Compound  Case  Functional  Remark  d(N–C) [angstrom]  d(N–Ti) [angstrom]  d(N–W_surf) [angstrom]  Vertical distance above the highest heavy atom of the adsorbate-free surface [angstrom]
bare W(110)  N atom (bonded to 2 C and Ti, and to W of the surface; one of 3 alike) of intact adsorbed Ti(NMe2)4, coverage 0.88 per nm²  r2SCAN+rVV10  at best metastable, as a reacted form is lower  1.47  2.07  2.24  2.4